Relaxed structures from a DFT study of In on Hf's site near the interface of amorphous HfO2 on amorphous InGa3Zn2O8

They can include metastable forms and reference structures, such as a clean host or a free molecule. Learned potentials proposed many of the starting structures, and made any amorphous part.

A periodic cell (Ga30Hf39In11O160Zn20, charge +1), relaxed in r2SCAN:
260
Lattice="11 0 0 0 11 0 0 0 25.96" pbc="T T T"
O 6.182 8.463 0.073
Ga 0.94 4.823 0.163
O 0.583 1.319 0.429
Ga 1.651 9.553 0.502
O 4.354 0.113 0.679
O 3.434 7.412 0.829
O 10.348 5.866 0.937
O 0.423 8.201 0.861
O 3.405 8.876 0.868
Zn 4.854 1.983 1.04
In 9.745 2.446 1.077
O 7.718 9.96 1.336
Zn 7.317 0.848 1.706
O 1.891 5.479 1.69
Zn 7.004 7.921 1.742
O 7.034 5.751 1.807
In 9.768 9.803 1.828
O 1.013 10.444 2.006
Ga 4.556 9.878 2.119
Ga 1.417 1.335 2.157
O 3.181 2.061 2.204
O 6.371 2.535 2.233
Ga 0.58 6.788 2.208
O 8.924 7.729 2.318
O 0.575 3.034 2.383
O 9.31 0.914 2.546
Ga 8.881 5.705 2.517
O 9.019 3.815 2.582
Zn 2.569 3.844 2.701
Zn 5.983 4.36 2.825
In 3.441 6.801 2.883
O 5.803 0.061 3.022
O 5.202 8.129 2.969
O 1.7 7.927 3.146
O 4.192 4.873 3.422
O 3.366 10.233 3.506
O 10.624 5.895 3.552
Zn 4.082 1.064 3.719
Zn 7.917 2.728 3.76
Ga 0.031 4.088 3.828
Ga 1.544 9.715 3.758
O 10.32 9.636 3.957
O 1.207 0.793 4.122
O 8.207 6.082 4.316
In 9.192 7.915 4.489
Ga 6.816 10.716 4.474
In 10.137 0.758 4.553
O 1.779 4.115 4.586
O 7.27 8.975 4.733
O 6.561 3.704 4.82
Ga 5.674 8.032 4.763
O 8.062 1.032 4.999
O 10.105 3.001 5.023
O 3.187 6.687 5.039
O 3.735 2.083 5.256
Ga 3.293 4.866 5.28
Ga 7.212 5.242 5.549
O 1.627 9.311 5.609
O 5.859 6.475 5.661
O 5.893 0.24 5.978
In 1.967 1.315 6.03
Zn 5.175 2.939 6.124
Ga 2.726 7.996 6.179
O 4.569 8.677 6.285
O 9.773 7.896 6.481
O 10.851 0.339 6.583
Zn 0.044 9.317 6.731
Ga 7.476 1.059 6.84
Ga 10.438 3.405 6.795
O 4.131 4.494 6.88
Ga 4.748 10.359 7.095
O 1.086 2.721 7.287
O 10.51 5.148 7.322
O 7.911 5.181 7.255
O 3.051 0.024 7.382
Zn 5.615 7.168 7.409
O 6.362 2.358 7.525
O 9.123 2.302 7.603
Ga 9.111 6.617 7.631
O 1.999 7.472 7.779
O 8.357 10.717 7.795
Ga 9.962 0.61 8.244
O 7.385 7.627 8.205
Zn 0.898 5.898 8.324
O 5.806 10.42 8.579
In 7.72 3.603 8.684
O 0.386 9.839 8.685
Ga 4.195 4.635 8.819
O 4.534 6.634 8.892
Ga 7.445 9.393 8.858
Ga 2.209 10.335 8.892
Zn 1.746 2.653 9.024
O 3.766 2.831 9.149
Zn 5.452 1.542 9.154
O 10.191 6.906 9.228
Ga 2.849 7.383 9.489
O 6.013 4.6 9.597
O 2.364 5.449 9.61
O 3.479 9.176 9.561
O 1.941 0.774 9.956
O 7.178 2.015 10.045
Ga 10.716 8.699 10.04
O 9.913 0.997 10.067
O 8.934 9.315 10.136
In 6.312 6.628 10.197
O 8.857 4.159 10.443
O 6.415 8.824 10.472
O 1.341 7.842 10.618
Ga 9.547 5.872 10.694
Ga 4.863 9.884 10.689
O 4.847 0.704 10.772
O 1.112 3.129 10.756
Ga 8.295 0.908 11.012
Zn 0.507 0.445 11.166
In 3.31 1.979 11.21
O 8.13 6.851 11.189
Ga 1.83 4.779 11.431
Zn 7.18 3.447 11.514
O 3.541 4.013 11.668
O 10.967 5.318 11.689
Ga 7.941 8.79 11.699
O 5.038 6.694 11.851
O 0.075 9.601 11.865
In 10.238 3.134 12.01
O 7.686 10.659 12.213
O 4.512 9.372 12.396
O 8.304 2.096 12.487
Ga 4.711 5.069 12.519
Ga 1.123 8.032 12.509
O 10.932 1.286 12.82
O 2.103 6.313 12.828
O 2.753 0.909 12.901
O 6.234 4.149 12.94
Zn 5.675 8.048 13.193
O 1.279 3.713 13.311
O 10.57 7.395 13.403
O 7.579 8.222 13.393
Zn 10.337 10.402 13.466
Zn 3.438 10.214 13.634
O 9.7 4.183 13.807
Hf 0.239 5.509 13.872
Hf 7.391 0.794 14.082
Hf 1.52 1.927 14.093
O 2.09 8.611 14.066
O 4.301 5.233 14.368
Zn 8.895 7.405 14.545
O 5.702 2.02 14.672
Hf 3.167 6.905 14.711
O 8.901 10.661 14.741
Hf 5.77 4.016 15.004
O 4.899 7.937 14.965
O 0.523 10.816 15.045
O 6.101 10.607 15.248
O 8.433 2.122 15.333
O 1.653 5.643 15.368
O 2.987 2.413 15.478
O 3.287 10.563 15.525
O 7.358 5.055 15.565
O 10.071 5.936 15.615
O 0.332 2.233 15.73
Hf 9.155 4.054 15.813
Hf 9.918 0.843 16.105
Hf 4.583 0.983 16.091
Hf 1.542 9.453 16.129
O 7.919 7.824 16.179
Hf 6.154 8.857 16.409
O 2.67 7.658 16.594
O 10.972 8.106 16.69
O 5.407 3.958 16.98
Hf 1.817 2.993 17.134
O 10.961 4.123 17.077
Hf 0.685 6.21 17.081
O 5.455 7.201 17.534
O 10.116 10.378 17.5
O 5.954 1.204 17.577
O 8.436 4.28 17.717
Hf 9.129 8.484 17.735
Hf 6.865 5.667 17.75
O 9.496 1.832 17.881
O 3.497 1.865 17.858
O 4.934 9.729 17.91
O 7.491 9.705 17.866
O 2.14 10.065 17.877
O 2.193 4.826 18.011
Hf 3.662 8.11 18.414
O 1.039 1.764 18.527
Hf 5.295 2.864 18.732
O 8.229 6.851 18.695
Hf 10.041 3.649 18.902
O 10.741 5.763 18.91
O 1.637 7.502 18.978
Hf 6.393 10.928 19.177
Hf 10.032 0.408 19.254
Hf 2.648 0.488 19.277
O 6.071 4.811 19.367
O 10.113 8.421 19.543
O 3.86 6.535 19.688
O 6.91 2.105 19.77
Hf 1.771 5.604 19.91
O 4.627 0.919 19.955
O 3.216 9.445 20.078
O 8.328 10.78 20.122
O 0.739 10.779 20.17
O 4.164 3.454 20.309
O 0.718 3.885 20.315
O 8.859 4.53 20.291
O 9.84 2.078 20.459
Hf 9.453 6.495 20.458
Hf 0.954 8.756 20.499
O 6.106 9.695 20.894
O 2.359 1.58 21.099
Hf 4.774 5.327 21.091
Hf 7.634 3.213 21.277
O 0.398 6.765 21.279
O 8.007 7.617 21.356
Hf 0.563 2.267 21.517
O 2.667 5.569 21.706
Hf 8.032 9.579 21.795
Hf 4.253 1.947 21.854
Hf 4.334 9.037 21.85
O 10.213 9.405 21.919
O 6.652 4.879 21.959
O 2.273 8.398 22.113
O 5.249 7.124 22.157
O 6.258 2.113 22.485
O 4.229 10.974 22.486
O 9.148 5.714 22.555
O 4.253 3.891 22.701
O 8.741 2.767 22.923
Hf 7.248 6.604 23.002
O 0.544 3.426 23.134
Hf 1.654 6.724 23.062
O 0.374 0.911 23.204
O 8.599 10.732 23.446
O 7.138 8.647 23.509
Hf 10.59 10.132 23.692
Hf 9.732 4.3 23.856
O 4.159 9.023 23.94
O 3.246 1.8 23.998
O 0.392 8.228 24.009
O 3.117 6.121 24.342
Hf 7.167 2.146 24.383
Hf 4.105 4.243 24.549
O 0.32 5.778 24.498
O 5.751 5.656 24.634
Hf 4 10.919 24.564
O 6.104 0.292 24.657
Hf 1.299 2.055 24.683
O 8.393 6.608 24.851
In 4.697 7.413 25.027
O 1.901 10.541 24.956
O 8.124 3.869 25.072
Hf 7.465 9.887 25.161
O 5.487 2.965 25.385
Hf 10.179 7.337 25.375
O 10.735 3.475 25.523
O 2.357 3.725 25.516
O 9.556 9.395 25.454
O 8.257 1.258 25.886
Zn 7.207 5.305 25.918

A periodic cell (Ga30Hf39In11O160Zn20, charge +1), relaxed in r2SCAN:
260
Lattice="11 0 0 0 11 0 0 0 25.96" pbc="T T T"
O 8.023 1.036 0.01
Ga 0.873 4.857 0.211
O 0.475 1.25 0.343
O 6.283 8.745 0.368
O 4.275 0.062 0.572
Ga 1.861 9.333 0.59
Zn 4.628 1.983 0.805
O 4.845 4.751 0.831
O 0.429 8.142 0.924
O 3.478 8.531 1.027
In 9.66 2.356 1.072
O 10.216 5.883 1.077
O 4.588 6.173 1.07
O 1.841 5.511 1.708
Zn 7.195 1.08 1.751
O 7.185 5.696 1.828
Zn 6.929 7.665 1.877
Ga 4.681 9.782 1.934
In 9.99 9.786 1.859
O 3.046 2.112 2.028
O 1.172 10.408 1.983
Ga 1.365 1.328 2.076
Ga 0.574 6.79 2.319
O 8.817 8.073 2.32
O 5.804 2.245 2.432
O 0.419 2.965 2.363
O 9.264 0.711 2.486
Ga 8.915 5.462 2.548
O 8.714 3.575 2.551
Zn 2.702 3.899 2.623
O 6.383 10.516 2.567
Zn 5.928 4.229 2.702
In 3.506 6.803 2.796
O 5.257 8.04 3.059
O 1.765 7.946 3.178
O 3.633 10.384 3.396
Zn 4.237 1.3 3.504
O 4.219 4.824 3.526
O 10.621 5.764 3.579
Ga 1.812 9.791 3.745
Ga 0.183 4.013 3.871
O 10.414 9.608 4.021
O 1.252 0.788 4.077
Zn 8.195 2.764 4.228
O 8.226 6.118 4.264
Ga 6.886 10.635 4.291
In 9.149 7.98 4.487
In 10.183 0.644 4.587
O 1.861 3.967 4.571
O 6.64 3.714 4.819
Ga 5.7 7.996 4.819
O 7.274 8.964 4.947
O 10.106 3 5.035
O 3.125 6.607 5.011
O 8.098 0.891 5.056
O 3.815 2.169 5.149
Ga 3.377 4.802 5.26
Ga 7.254 5.274 5.536
O 5.729 0.221 5.62
O 1.78 9.362 5.588
O 5.868 6.434 5.712
In 2.054 1.445 5.941
Zn 5.271 2.93 6.084
Ga 2.718 7.913 6.147
O 4.553 8.61 6.287
O 9.839 7.94 6.457
O 10.969 0.406 6.591
Zn 0.135 9.364 6.684
Ga 10.548 3.477 6.815
Ga 7.197 0.651 6.863
O 4.189 4.451 6.885
Ga 4.679 10.357 6.88
O 1.233 2.841 7.239
O 8.037 5.156 7.206
O 10.646 5.249 7.194
O 3.097 0.135 7.353
O 6.461 2.249 7.447
Zn 5.661 7.192 7.435
Ga 9.217 6.616 7.581
O 9.357 2.446 7.754
O 2.028 7.483 7.78
O 8.514 10.673 7.752
O 6.044 10.517 8.127
Ga 10.001 0.713 8.213
O 7.456 7.595 8.189
Zn 0.965 5.896 8.341
In 7.779 3.562 8.638
O 0.475 9.832 8.659
Ga 4.24 4.645 8.794
Ga 7.562 9.364 8.799
O 4.57 6.645 8.902
Ga 2.273 10.382 8.852
Zn 1.779 2.667 9.012
Zn 5.463 1.595 9.09
O 3.812 2.847 9.166
O 10.25 6.894 9.22
O 6.073 4.606 9.517
Ga 2.894 7.412 9.471
O 3.567 9.21 9.488
O 2.411 5.463 9.617
O 1.971 0.797 9.948
O 7.173 2.035 10.042
Ga 10.787 8.712 10.012
O 9.921 0.971 10.075
O 8.992 9.295 10.127
In 6.363 6.624 10.167
O 6.433 8.901 10.356
O 8.87 4.175 10.458
O 4.843 0.641 10.622
O 1.419 7.878 10.619
O 1.129 3.152 10.739
Ga 9.571 5.886 10.687
Ga 4.855 9.844 10.751
Ga 8.298 0.926 11.002
Zn 0.523 0.456 11.143
In 3.37 1.977 11.191
O 8.152 6.877 11.171
Ga 1.859 4.789 11.433
Zn 7.226 3.481 11.522
O 3.572 4.019 11.675
O 10.995 5.346 11.691
Ga 7.955 8.819 11.664
O 5.114 6.707 11.841
O 0.123 9.616 11.859
In 10.269 3.143 12.004
O 7.655 10.677 12.188
O 4.538 9.357 12.444
O 8.339 2.1 12.483
Ga 4.742 5.088 12.514
Ga 1.161 8.054 12.512
O 0.007 1.305 12.82
O 2.13 6.339 12.839
O 2.858 0.951 12.921
O 6.242 4.137 12.954
Zn 5.723 8.026 13.237
O 1.314 3.747 13.307
O 10.604 7.427 13.411
O 7.616 8.251 13.36
Zn 10.393 10.423 13.464
Zn 3.462 10.222 13.679
O 9.726 4.193 13.805
Hf 0.25 5.535 13.873
Hf 7.409 0.805 14.084
Hf 1.585 1.97 14.087
O 2.119 8.634 14.082
O 4.307 5.265 14.357
Zn 8.932 7.486 14.552
O 5.728 2.032 14.685
Hf 3.172 6.927 14.734
O 8.932 10.691 14.717
Hf 5.737 4.024 15.029
O 4.912 7.953 14.989
O 0.531 10.799 15.06
O 8.462 2.145 15.327
O 6.121 10.621 15.282
O 1.652 5.668 15.382
O 3.039 2.479 15.487
O 7.317 5.078 15.58
O 10.058 5.972 15.606
O 3.299 10.595 15.56
O 0.407 2.213 15.737
Hf 9.119 4.105 15.799
Hf 9.942 0.867 16.099
Hf 4.591 1.021 16.105
O 7.935 7.917 16.163
Hf 1.546 9.465 16.169
Hf 6.146 8.876 16.461
O 2.677 7.675 16.624
O 10.974 8.122 16.725
O 5.395 3.935 17.015
Hf 1.813 3.016 17.147
O 10.934 4.135 17.055
Hf 0.667 6.217 17.097
O 10.092 10.399 17.502
O 5.913 1.194 17.62
O 5.449 7.181 17.559
O 8.419 4.285 17.713
Hf 6.825 5.635 17.811
Hf 9.115 8.505 17.764
O 3.464 1.885 17.881
O 9.498 1.851 17.877
O 7.471 9.71 17.932
O 2.131 10.108 17.903
O 2.15 4.842 18.041
O 4.928 9.694 17.993
Hf 3.647 8.084 18.459
O 1.011 1.81 18.553
O 8.207 6.858 18.695
Hf 5.244 2.85 18.794
Hf 10.026 3.667 18.896
O 10.719 5.781 18.919
O 1.615 7.523 19.016
Hf 6.364 10.94 19.237
Hf 10.029 0.436 19.252
Hf 2.615 0.522 19.316
O 6.048 4.771 19.424
O 10.089 8.456 19.585
O 3.801 6.469 19.703
O 6.886 2.095 19.781
O 4.577 0.944 19.992
Hf 1.739 5.638 19.958
O 3.182 9.409 20.123
O 8.333 10.803 20.148
O 0.724 10.794 20.169
O 8.817 4.543 20.266
O 4.12 3.462 20.395
O 0.674 3.926 20.355
O 9.799 2.102 20.474
Hf 9.426 6.506 20.471
Hf 0.936 8.784 20.551
O 6.117 9.757 20.988
O 2.281 1.643 21.12
Hf 4.706 5.323 21.181
Hf 7.593 3.251 21.268
O 0.361 6.803 21.309
O 8.012 7.671 21.359
Hf 0.485 2.328 21.56
O 2.611 5.628 21.793
Hf 8.086 9.612 21.801
Hf 4.328 9.041 21.875
Hf 4.144 2.006 21.956
O 6.6 4.881 21.994
O 5.274 7.163 22.047
O 10.251 9.492 21.982
O 2.208 8.459 22.229
O 6.186 2.126 22.444
O 9.089 5.703 22.516
O 4.104 10.977 22.466
O 4.202 3.948 22.856
O 8.63 2.845 22.971
Hf 7.188 6.613 22.992
Hf 1.577 6.782 23.142
O 0.366 0.936 23.247
O 0.379 3.497 23.18
O 8.621 10.782 23.495
O 7.225 8.644 23.573
Hf 10.608 10.162 23.794
O 3.055 1.722 23.988
Hf 9.561 4.397 23.978
O 4.322 8.996 23.965
O 0.168 8.199 24.064
Hf 7.046 2.097 24.323
O 6.006 0.268 24.511
O 5.774 5.918 24.53
O 3.038 6.338 24.48
Hf 3.833 10.875 24.514
O 0.239 5.82 24.622
Hf 1.19 2.203 24.671
Hf 4.104 4.503 24.72
O 8.423 6.365 24.834
O 1.86 10.232 24.961
Hf 7.391 9.962 25.07
O 5.391 2.884 25.218
O 8.039 3.709 25.245
In 4.638 7.559 25.371
O 2.291 3.818 25.463
Hf 10.044 7.346 25.498
O 10.645 3.522 25.606
O 9.408 9.432 25.663
Zn 7.012 5.197 25.929

A periodic cell (Ga30Hf39In11O160Zn20, charge +1), relaxed in r2SCAN:
260
Lattice="11 0 0 0 11 0 0 0 25.96" pbc="T T T"
Ga 0.85 4.849 0.198
O 5.879 9.081 0.331
O 0.611 1.293 0.375
Ga 1.833 9.353 0.515
O 4.118 0.08 0.61
O 7.274 8.84 0.729
O 4.539 5.671 0.78
Zn 4.694 1.923 0.928
O 0.459 8.121 0.89
O 10.225 5.846 1.025
O 3.406 8.455 0.951
In 9.764 2.327 1.083
Zn 7.245 0.991 1.676
O 1.801 5.503 1.692
O 7.242 5.713 1.734
In 10.029 9.735 1.846
Ga 4.633 9.746 1.908
O 1.178 10.373 1.958
Ga 1.446 1.297 2.11
Zn 5.674 4.513 2.098
O 3.159 2.073 2.194
O 6.111 2.563 2.224
Ga 0.495 6.761 2.318
Zn 7.104 7.598 2.296
O 9.267 0.65 2.379
O 0.558 2.975 2.407
In 3.48 6.754 2.427
O 9.075 7.918 2.398
Ga 8.95 5.388 2.543
O 8.851 3.527 2.558
Zn 2.657 3.876 2.71
O 6.106 10.809 2.705
O 5.248 7.955 2.898
O 1.722 7.831 3.191
O 4.247 4.912 3.412
O 3.546 10.139 3.418
O 10.591 5.706 3.584
Zn 3.956 1.001 3.7
Zn 7.513 2.759 3.701
Ga 1.668 9.659 3.744
Ga 0.236 4.004 3.941
O 10.417 9.637 4.039
O 1.259 0.738 4.064
O 8.153 6.062 4.208
Ga 6.81 10.572 4.378
In 10.139 0.75 4.495
In 9.146 7.935 4.53
O 1.945 4.241 4.586
O 7.129 8.8 4.649
Ga 5.397 7.842 4.759
O 8.05 0.95 4.871
O 3.477 6.898 4.924
O 10.272 2.91 5.049
O 6.598 3.571 5.109
Ga 3.501 5.052 5.196
O 3.715 1.937 5.289
Ga 7.247 5.194 5.535
O 1.736 9.357 5.609
O 5.907 6.402 5.746
O 5.893 0.19 5.852
In 1.931 1.222 6.062
Zn 5.072 2.901 6.193
Ga 2.791 8.01 6.195
O 4.61 8.67 6.377
O 10.862 0.32 6.546
O 9.821 7.875 6.467
Ga 7.463 1.046 6.722
Zn 0.09 9.317 6.676
Ga 10.466 3.377 6.826
O 4.08 4.508 6.868
Ga 4.786 10.387 7.071
O 7.993 5.168 7.241
O 1.085 2.645 7.332
O 10.579 5.132 7.289
O 3.09 0.023 7.425
Zn 5.702 7.204 7.447
O 6.338 2.265 7.539
O 9.108 2.29 7.559
Ga 9.159 6.6 7.634
O 8.367 10.71 7.71
O 2.038 7.436 7.752
Ga 9.951 0.611 8.198
O 7.457 7.63 8.216
Zn 0.95 5.859 8.317
O 5.852 10.426 8.543
In 7.707 3.58 8.652
O 0.432 9.829 8.657
Ga 4.22 4.653 8.805
Ga 7.479 9.409 8.832
O 4.565 6.643 8.899
Ga 2.245 10.334 8.926
Zn 1.794 2.656 9.044
Zn 5.488 1.494 9.163
O 3.8 2.849 9.16
O 10.235 6.896 9.215
Ga 2.875 7.382 9.484
O 6.042 4.614 9.57
O 2.393 5.457 9.623
O 3.508 9.167 9.59
O 1.977 0.774 9.99
O 9.918 0.995 10.027
Ga 10.744 8.704 10.016
O 7.186 2.041 10.068
O 8.962 9.332 10.112
In 6.343 6.629 10.207
O 8.873 4.164 10.426
O 6.439 8.831 10.459
O 1.362 7.854 10.611
Ga 9.57 5.872 10.678
Ga 4.884 9.864 10.722
O 4.867 0.682 10.776
O 1.129 3.145 10.764
Ga 8.316 0.93 11.006
Zn 0.499 0.466 11.144
In 3.355 1.986 11.22
O 8.167 6.867 11.182
Ga 1.852 4.79 11.445
Zn 7.215 3.476 11.527
O 3.561 4.021 11.69
O 10.985 5.336 11.694
Ga 7.967 8.81 11.68
O 5.085 6.699 11.871
O 0.092 9.62 11.852
In 10.264 3.157 12.018
O 7.699 10.679 12.201
O 4.545 9.372 12.433
O 8.343 2.11 12.488
Ga 4.736 5.077 12.533
Ga 1.147 8.059 12.502
O 10.976 1.306 12.818
O 2.12 6.339 12.832
O 2.822 0.949 12.94
O 6.249 4.144 12.966
Zn 5.715 8.048 13.225
O 1.295 3.744 13.324
O 10.598 7.431 13.409
O 7.614 8.248 13.376
Zn 10.369 10.42 13.463
Zn 3.467 10.232 13.657
O 9.71 4.212 13.809
Hf 0.247 5.543 13.873
Hf 7.403 0.817 14.079
Hf 1.555 1.958 14.096
O 2.112 8.64 14.069
O 4.302 5.258 14.377
Zn 8.925 7.471 14.552
O 5.715 2.041 14.692
Hf 3.176 6.938 14.719
O 8.918 10.697 14.725
Hf 5.748 4.034 15.036
O 4.916 7.957 14.989
O 0.53 10.823 15.051
O 8.446 2.157 15.326
O 6.118 10.634 15.279
O 1.655 5.685 15.374
O 3.014 2.461 15.498
O 3.304 10.592 15.549
O 7.327 5.092 15.587
O 10.061 5.982 15.611
O 0.378 2.232 15.744
Hf 9.127 4.109 15.802
Hf 9.928 0.876 16.094
Hf 4.588 1.022 16.108
O 7.935 7.917 16.167
Hf 1.557 9.486 16.154
Hf 6.151 8.887 16.444
O 2.682 7.69 16.611
O 10.978 8.142 16.71
O 5.402 3.956 17.022
Hf 1.809 3.021 17.145
O 10.944 4.153 17.055
Hf 0.675 6.241 17.081
O 10.1 10.415 17.497
O 5.923 1.223 17.618
O 5.457 7.202 17.561
O 8.425 4.302 17.716
Hf 9.12 8.524 17.749
Hf 6.832 5.65 17.804
O 3.469 1.906 17.893
O 9.498 1.871 17.869
O 7.478 9.728 17.918
O 2.134 10.125 17.896
O 2.167 4.85 18.025
O 4.933 9.723 17.969
Hf 3.663 8.1 18.441
O 1.008 1.812 18.557
O 8.216 6.876 18.691
Hf 5.252 2.866 18.798
Hf 10.034 3.682 18.889
O 10.731 5.797 18.905
O 1.631 7.538 18.994
Hf 10.065 0.463 19.236
Hf 6.381 10.96 19.223
Hf 2.642 0.53 19.316
O 6.059 4.785 19.424
O 10.108 8.469 19.564
O 3.815 6.485 19.691
O 6.893 2.11 19.798
Hf 1.76 5.65 19.926
O 4.596 0.963 19.992
O 3.209 9.434 20.108
O 8.361 10.826 20.123
O 0.75 10.815 20.175
O 0.691 3.941 20.337
O 8.829 4.559 20.259
O 4.148 3.48 20.423
Hf 9.444 6.525 20.442
O 9.815 2.12 20.466
Hf 0.951 8.8 20.525
O 6.141 9.784 20.971
O 2.311 1.659 21.121
Hf 4.715 5.348 21.184
Hf 7.605 3.28 21.264
O 0.377 6.812 21.277
O 8.043 7.712 21.341
Hf 0.511 2.341 21.537
O 2.628 5.622 21.761
Hf 8.121 9.651 21.773
Hf 4.347 9.068 21.864
Hf 4.158 2.048 21.977
O 6.62 4.921 21.985
O 5.293 7.203 22.017
O 10.286 9.494 21.96
O 2.234 8.458 22.192
O 4.153 0.003 22.47
O 6.184 2.196 22.492
O 9.11 5.72 22.486
O 4.218 4.009 22.912
Hf 7.205 6.672 22.943
O 8.649 2.845 22.957
Hf 1.577 6.776 23.086
O 0.401 0.966 23.232
O 0.43 3.515 23.157
O 8.679 10.814 23.455
O 7.197 8.727 23.554
Hf 10.698 10.165 23.769
Hf 9.607 4.404 23.911
O 3.113 1.748 23.989
O 0.232 8.189 24.015
O 4.301 8.996 23.966
Hf 7.022 2.239 24.363
O 3.006 6.337 24.441
O 5.809 5.985 24.47
Hf 3.879 10.889 24.506
O 6.001 0.389 24.593
O 0.248 5.811 24.587
Hf 1.24 2.208 24.657
Hf 4.099 4.545 24.793
O 8.446 6.534 24.757
O 1.839 10.257 24.891
Hf 7.503 10.079 24.993
O 8.032 3.868 25.148
In 4.567 7.479 25.337
O 5.398 3.044 25.406
O 2.311 3.815 25.506
Hf 10.106 7.373 25.452
O 10.648 3.49 25.567
O 9.57 9.517 25.583
Zn 7.14 5.439 25.813
O 8.09 1.135 25.902
